DFT results

We ran harmonic transition-state theory on RPBE//rev-vdW-DF2 on cleavage of hydrogen from surface-bound AlH(CH3)2Cl, with Al(CH3)2Cl and H both staying adsorbed, on θ-CuAl2(001) terminated by aluminum (remark: an adsorbate has partly split) and found that its log10 of the forward rate constant in s⁻¹ (200 °C) is 8.7, its log10 of the forward rate constant in s⁻¹ (300 °C) is 9.5 and its log10 of the forward rate constant in s⁻¹ (400 °C) is 10.0. We ran r²SCAN+rVV10 on a vacuum-separated Hf0.5Zr0.5O2 (001) slab containing 2 cation planes and constructed from the antipolar orthorhombic structure (space group Pbca) (indices in the a, b, c = 10.0, 5.2, 5.1 Å setting, Hf/Zr alternating plane by plane, adsorbate-free) (remark: not checked against measurements; the film left that phase as it relaxed, and what it became depends on the search) and found that its spacing between cation layers 1 and 2 (counted from the face with the higher vacuum level) is 2.618 Å. We ran HSE06 on r²SCAN geometries on an O atom (bonded to 1 Ga and 3 Zn; 3.00 Å from the defect) at an O vacancy holding one H (charge -1; as H on metal; the missing O was bonded to 1 In, 1 Ga and 2 Zn; nearest metals In at 1.7 Å, In at 2.1 Å, Zn at 2.2 Å, Ga at 2.7 Å and Zn at 3.2 Å) in amorphous oxide with a metal composition of In:Ga:Zn = 1:1:2 (remark: such values missed their lab check; a learned potential made the glass; metals trap two of the electrons, and in HSE06 such forms are almost never as stable as charge +1; includes a lasting rearrangement of the glass) and found that its quadrupole coupling C_Q of ¹⁷O is 2.07 MHz. When the reaction MoO2(acac)2 → MoO2(acac)* + acac* (MoO2(acac)2 = bis(acetylacetonato)dioxomolybdenum) on amorphous WO3 with 4.1 OH per nm² (a model of tungsten's native oxide) (1.46 nm² cell, gas at 10 Pa) is calculated with transition-state theory on ωB97M-V//r²SCAN+rVV10 (remark: r2SCAN+rVV10 missed its lab check on sticking probabilities; from a constrained structure, not a true saddle; one patch of a glass that a learned potential made; with estimated vibrations), the Arrhenius activation energy of the reaction from the adsorbed state (250 °C) is 1.76 eV, the log10 of the rate constant of the reaction from the adsorbed state in s⁻¹ (250 °C) is -5.9, the log10 of the reverse rate constant in s⁻¹ (250 °C) is -8.4 and the log10 of the reaction probability per collision (250 °C) is -12.9. We ran r²SCAN-D4//ωB97X-D3(BJ) on the gas-phase reaction TiCl4 + Si(CH3)(OSiH3)3 → Ti(CH3)Cl3 + SiCl(OSiH3)3 (second reactant: a molecular model of a methyl; surface modeled: a low-k organosilicate) (remark: not checked against measurements; another of the model's groups binds in the highest saddle, which may lie too low) and found that its activation enthalpy at 298 K (from separated reactants, singlet path) is 163.4 kJ/mol. When the reaction NO* → N* + O* on Ru/Si-terminated CsCl-type RuSi(110) is calculated with r²SCAN+rVV10//rev-vdW-DF2 (remark: not checked against measurements), the reaction energy (each species adsorbed separately) is -2.02 eV. When a shorted capacitor of (0001)-oriented wurtzite-type AlN with (001)-oriented, NiO2-terminated LaNiO3 electrodes (8 cation planes thick, cubic perovskite LaNiO3 strained to fit the film, single domain) is calculated with r²SCAN+rVV10 (remark: not checked against measurements; an electrode reconstructed; an interface reacted), the out-of-plane polarization in the film's middle as a share of the bulk's is 100 %. We ran DFT-r2SCAN on nitrogen in an interstitial position adjacent to a silicon-on-hafnium substitution in monoclinic HfO2 (charge +2, C1 symmetry, local vibrational mode: the 2nd highest of 4, an asymmetric O-N-O stretch) and found that its share of the mode's kinetic energy (on the defect's N) is 0.65, its share of the mode's kinetic energy (on an O 1.32 Å from the defect's N) is 0.17 and its share of the mode's kinetic energy (on an O 1.31 Å from the defect's N) is 0.15. When gaseous Ti(NH3) (name: amminetitanium) is calculated with ωB97M-V//ωB97X-D3(BJ) (remark: the singlet is spin-contaminated, so the true gap is probably about twice this), the electronic energy of the singlet relative to the triplet is 0.45 eV. We ran LAK on r²SCAN geometries on an O atom (bonded to 2 In and 2 Ga; 3.95 Å from the defect) at interstitial H (charge +1; as a hydroxyl; nearest metals Ga at 2.5 Å, Ga at 2.5 Å, In at 2.7 Å, In at 2.7 Å and In at 3.0 Å) in amorphous InGaZnO4 quenched at 3 K/ps (remark: such values missed their lab check; a learned potential made the glass) and found that its quadrupole coupling C_Q of ¹⁷O is 3.71 MHz. When 3C-SiC (space group F-43m) with 0.926% of the C atoms replaced by P (4.5×10²⁰ cm⁻³) (periodic neutral impurities, r2SCAN lattice of the undoped host, spin-orbit coupling neglected) is calculated with TASK on r²SCAN geometries (remark: not checked against measurements), the Fermi level above the conduction band edge (undoped host with as many electrons in rigid bands) is 0.324 eV and the density of states at the Fermi level (undoped host with as many electrons in rigid bands) is 2.2e+21 per eV per cm³. When HNMe2 adsorbed on hydroxylated α-Al2O3(0001), with 15.3 bridging OH per nm² (undissociated, 0.73 molecules/nm²) is calculated with r²SCAN+rVV10, the net Bader charge on the adsorbate is 0.02 e and the vacuum level shift on adsorption is -0.09 eV. When the F-transfer step from adsorbed CF2C(O)CHC(CF3)O to the Cu(111) surface, CF2C(O)CHC(CF3)O* → CF2C(O)CHC(CF2)O* + F* is calculated with optB88-vdW//rev-vdW-DF2 (remark: not checked against measurements), the reaction energy (each species adsorbed separately) is 0.25 eV. We ran DFT-r2SCAN on Gd-doped wurtzite Al0.67Sc0.33N with Gd on 16.7% of cation sites (zero external stress, random alloy modelled by one Al24Sc16Gd8N48 SQS, no domain walls) (remark: not checked against measurements) and found that its elastic constant C11 is 248 GPa, its elastic constant C12 is 140 GPa, its elastic constant C13 is 125 GPa, its elastic constant C33 is 180 GPa and its elastic constant C44 is 88 GPa. When gaseous Ir(thd)(CO) (name: carbonyl(2,2,6,6-tetramethyl-3,5-heptanedionato)iridium) is calculated with binary-encounter-Bethe (BEB) theory on Hartree-Fock orbitals with an ωB97M-V threshold (remark: not checked against measurements; Hartree-Fock's electronic state may differ from DFT's), the total electron-impact ionization cross section at 50 eV is 34.2 Å², the total electron-impact ionization cross section at 70 eV is 36.9 Å², the total electron-impact ionization cross section at 100 eV is 36.6 Å², the total electron-impact ionization cross section at 200 eV is 29.8 Å², the total electron-impact ionization cross section at 500 eV is 17.9 Å² and the total electron-impact ionization cross section at 1000 eV is 10.9 Å². We ran HSE06 on r²SCAN+rVV10 geometries on polar orthorhombic HfO2 (space group 29) with cation-site Sr at 3.12% and compensating O vacancies on 1.56% of the O sublattice (in-plane lattice fixed to the polar phase's (111) plane at +2% biaxial strain, most stable orientation of this phase, one Hf31SrO63 special quasirandom structure) (remark: not checked against measurements) and found that its highest filled level relative to the polar Pca21 film's (aligned at the anions) is 0.00 eV and its lowest empty level relative to the polar Pca21 film's (aligned at the anions) is 0.00 eV. We ran PBE0-D3(BJ)//ωB97X-D3(BJ) on the F-loss channel forming TeO⁻ in DEA to gaseous TeOF (remark: not checked against measurements) and found that its thermochemical threshold energy at 0 K is 1.91 eV. We ran PBE0-D3(BJ) on gaseous PCl2(NEt2) and found that its dipole moment is 3.61 D, its HOMO energy is -7.32 eV, its calculated HOMO-LUMO gap is 6.56 eV, its zero-point energy is 377.2 kJ/mol, its standard entropy at 298 K is 436 J/(mol K) and its harmonic wavenumber of the strongest infrared band is 1054 cm-1. When a nitrogen-on-oxygen substitution in anatase TiO2 (I41/amd) (orthorhombic C_2v center, charge q = -1) is calculated with RPBE at r²SCAN's lattice, the mean distance from N to 3 Ti neighbours (for the defect's N) is 1.890 Å. When O on N's site in BN (F-43m) (net spin 0 μB at charge +1 and 1 μB at charge 0) is calculated with r²SCAN + one-dimensional multiphonon theory with HSE06 coupling (remark: one charge is never the lowest (negative U); the carrier changes its orbital on the way; from an extrapolated curve; near or past the s-wave limit, so it only shows fast capture; such values missed their lab check badly, and real capture can be far faster), the direct multiphonon capture cross-section at 300 K (electron capture at charge +1) is 4.3e-14 cm². When bare Co(0001) is calculated with r²SCAN+rVV10, the work function is 5.1 eV. We ran PBEsol on HSE06 geometries on an yttrium-on-silicon substitution in low quartz (SiO2) (charge 0, spin 1/2, about C1 symmetry, nucleus: Y with 6 O at 2.02 to 2.88 Å, part of the defect, 2.59 Å from the atom with the most spin) and found that its net spin on the atom (in its Voronoi cell) is -0.005 electrons. When the reaction Si-N + NH3 → Si-NH2 + H-N of one molecule with one Si-N bond in vitreous Hf2Si2O5N2 (one representative bond, length 1.69 Å, reacting Si center with 2 O and 2 N neighbors, departing N with 3 Si at 120° and 151° relative to the bond) is calculated with r²SCAN+rVV10 (remark: a learned potential made the glass; other bonds change too; the attacked bond doesn't fully break), the zero-point correction to the transition-state energy (relative to the free gas and the empty glass) is 0.03 eV and the zero-point correction to the reaction energy (from the free gas and the empty glass) is 0.19 eV. We ran DFT (LDA) on non-centrosymmetric orthorhombic ZrO2 (Pca2_1) with a cation-site Y fraction of 12.5%, a compensating O-site vacancy fraction of 3.12% and the dopants filling neighbouring cation sheets one at a time perpendicular to the a direction (free of stress, Zr28Y4O62 per cell, coherent 180° polarization switching through the tetragonal (t) phase) (remark: not checked against measurements; the polar phase is strongly distorted; includes an atom's hop to another site) and found that its switching barrier is 6.8 meV per formula unit and its energy of the reversed state relative to the start, with the dopants left in place is 0.0 meV per formula unit. When a pair of neutral Nb and Sb atoms in vacuum (lowest-energy electronic state found) is calculated with scalar-relativistic r²SCAN, the energy of the next electron configuration found above the lowest (0.35 Å apart) is 0.79 eV, the energy of the next electron configuration found above the lowest (0.4 Å apart) is 0.01 eV, the energy of the next electron configuration found above the lowest (0.45 Å apart) is 0.02 eV, the energy of the next electron configuration found above the lowest (0.5 Å apart) is 0.17 eV, the energy of the next electron configuration found above the lowest (1.2 Å apart) is 0.24 eV and the energy of the next electron configuration found above the lowest (1.3 Å apart) is 0.18 eV. When the gas-phase ion-pair formation e⁻ + SiEt2Cl2 → SiEt2Cl⁺ + Cl⁻ + e⁻ is calculated with CCSD(T)//ωB97X-D3(BJ) (remark: not checked against measurements), the thermochemical threshold energy at 0 K is 7.99 eV. We ran DFT-HSE06 on tetragonal IrTi (geometry optimized at the r²SCAN level) (remark: the lattice has imaginary phonons at 295 K in one or more functionals) and found that its product ρλ of resistivity and mean free path (constant mean free path, along a) is 10.6 ×10⁻¹⁶ Ω m², its product ρλ of resistivity and mean free path (constant mean free path, along c) is 5.83 ×10⁻¹⁶ Ω m² and its product ρλ of resistivity and mean free path (constant mean free path, from the conductivity's mean over directions) is 8.32 ×10⁻¹⁶ Ω m². When an O atom (neighbours Ga at 1.83 Å (which has 4 O), Ga at 1.84 Å (3 O), Ga at 1.92 Å (5 O); 2.9 Å from the defect) at an O vacancy (charge +1; the missing O was bonded to 3 Ga; nearest metals Ga at 1.7 Å, Ga at 2.1 Å, Ga at 2.4 Å, Ga at 3.2 Å and Ga at 3.4 Å) in amorphous Ga2O3 is calculated with LAK on r²SCAN geometries (remark: not checked against measurements; a learned potential made the glass; this form is never the stable one in HSE06), the isotropic ¹⁷O hyperfine coupling is -88.0 MHz, the principal ¹⁷O hyperfine value (smallest in size) is -79.0 MHz, the principal ¹⁷O hyperfine value (middle in size) is -79.0 MHz and the principal ¹⁷O hyperfine value (largest in size) is -105 MHz. When an isolated pair of neutral Be and Rh atoms (lowest electronic state found, head-on collision, by centre-of-mass energy) is calculated with scalar-relativistic ωB97M-V (remark: not checked against measurements), the distance of closest approach (at 1 eV) is 1.421 Å, the distance of closest approach (at 3 eV) is 1.343 Å, the distance of closest approach (at 10 eV) is 1.180 Å, the distance of closest approach (at 30 eV) is 0.980 Å, the distance of closest approach (at 100 eV) is 0.752 Å and the distance of closest approach (at 300 eV) is 0.544 Å. When the reaction HfCp(OMe)3 → C8H13HfO3* + H* (by C-H scission; HfCp(OMe)3 = (cyclopentadienyl)trimethoxohafnium) at a full inhibitor layer of bis(dimethylamino)dimethylsilane (bound by SiMe2(NMe2)2 → SiC6H17N2* + ½ H2; 1.9 per nm²) on bare Ru(0001) (1.57 nm² cell) is calculated with rev-vdW-DF2//r²SCAN+rVV10 (remark: not checked against measurements; an unconfirmed saddle), the transition-state energy (relative to the separated reactants) is 0.53 eV, the activation barrier (from the adsorbed state) is 1.14 eV and the shift of the transition-state energy by the inhibitor (inhibited less uninhibited surface, each at its best site) is 2.37 eV. When a Zn atom (bonded to 4 O; 2.77 Å from the defect) at interstitial H (charge +1; as a hydroxyl; nearest metals Ga at 2.4 Å, Zn at 2.5 Å, Zn at 2.8 Å, Zn at 2.9 Å and Zn at 2.9 Å) in amorphous oxide with a metal composition of In:Ga:Zn = 1:3:2 is calculated with LAK on r²SCAN geometries (remark: such values missed their lab check; a learned potential made the glass), the quadrupole coupling C_Q of ⁶⁷Zn is 25.7 MHz. When cyclo[CH(SiH2)CHCHCHCH] adsorbed on Si-terminated CoSi2(111) is calculated with RPBE//rev-vdW-DF2 (remark: the same calculation in rev-vdW-DF2 missed its lab check), the formation energy (against SiH4(g), CH4(g) and H2(g)) is 6.70 eV.